Calculated properties

TiSrO3(11-20) surface in R-3, #148, 5.4 Å thick film | DFT-PBEsol | surface formation energy 0.65 J m-2
Bi2Ni3Te2(110) surface in C2/m, #12, 11.3 Å thick film | PET-OMat-S (machine-learned potential) | surface formation energy 0.53 J m-2
MoWZrN2(010) surface in Cc, #9, 7.8 Å thick film | r2SCAN+SOC (remark: doubtful: it includes the strain energy of another functional's geometry) | surface formation energy 2.47 J m-2
La4InGa2 in R-3m, (10-11) surface, 8.9 Å film | DFT-PBEsol | surface formation energy 0.91 J m-2
beta-SrHN(010) surface, 9.7 Å thick film | DFT (LDA) (remark: doubtful: it includes the strain energy of another functional's geometry) | surface formation energy 1.01 J m-2
RhV(110) surface in P4/mmm, #123, 15.3 Å thick film | SevenNet-0 (machine-learned potential) | surface formation energy 2.40 J m-2
ilmenite-type ZnSiO3 in R-3, (11-20) surface, 7.1 Å film | DFT-PBEsol | surface formation energy 1.22 J m-2
ZnPd4Sc2Y(11-20) surface in R-3m, #166, 9.1 Å thick film | r2SCAN+SOC (remark: doubtful: it includes the strain energy of another functional's geometry) | surface formation energy 1.23 J m-2
ZnMg2Si(010) surface in Amm2, #38, 5.8 Å thick film | PET-OMAD-S (machine-learned potential) | surface formation energy 0.90 J m-2
AlGa3La(100) surface in I4mm, #107, 11.2 Å thick film | r2SCAN+SOC (remark: doubtful: it includes the strain energy of another functional's geometry) | surface formation energy 0.69 J m-2
Ba2SrWO6 in C2/m, (010) surface, 6.0 Å film | DFT-PBEsol | surface formation energy 0.77 J m-2
ZrBaF6(110) surface in Cmme, #67, 15.8 Å thick film | DFT-r2SCAN | surface formation energy 0.38 J m-2
CaRbSb(100) surface in P4/nmm, #129, 13.3 Å thick film | DFT-HSE06 | surface formation energy 0.44 J m-2
Ca2Ir2In in P4/mbm, (100) surface, 13.7 Å film | DFT-PBEsol | surface formation energy 1.21 J m-2
CaNaClBr2(100) surface in Cmcm, #63, 8.2 Å thick film | WC (remark: doubtful: it includes the strain energy of another functional's geometry) | surface formation energy 0.38 J m-2
SnNi3(10-10) surface in P63/mmc, #194, 13.6 Å thick film | DFT-HSE06 (remark: doubtful: it includes the strain energy of another functional's geometry) | surface formation energy 1.53 J m-2
AuCaSb(10-10) surface in P63mc, #186, 4.0 Å thick film | DFT-PBEsol | surface formation energy 0.83 J m-2
Ni5Ge(110) surface in Cmme, #67, 8.1 Å thick film | HSEsol (remark: doubtful: it includes the strain energy of another functional's geometry) | surface formation energy 1.67 J m-2
SnVS4(001) surface in P21/c, #14, 6.2 Å thick film | DFT-PBEsol | surface formation energy 0.33 J m-2
Ra2TeF2(100) surface in I4/mmm, #139, 8.9 Å thick film | PET-MAD-S 1.6 (machine-learned potential) | surface formation energy 0.60 J m-2
WCu4Al3 in P4/mmm, (110) surface, 9.7 Å film | PET-OMat-S (machine-learned potential) | surface formation energy 1.46 J m-2
Sn4AuNi(010) surface in P21/c, #14, 12.7 Å thick film | DFT-HSE06 (remark: doubtful: it includes the strain energy of another functional's geometry) | surface formation energy 0.52 J m-2
In2Pd2Sc(0001) surface in P-3m1, #164, 10.9 Å thick film | DFT-r2SCAN | surface formation energy 1.04 J m-2
Hf3ZrC2Sn2(11-20) surface in P3m1, #156, 5.0 Å thick film | DFT-HSE06 (remark: doubtful: it includes the strain energy of another functional's geometry) | surface formation energy 2.16 J m-2